DFT results

N12 gives AlOsNbMg [F-43m] a min. optical phonon freq. at Γ (imag. as negative) of 156.7 cm^-1 and an optical birefringence (extraordinary minus ordinary) of 0.000.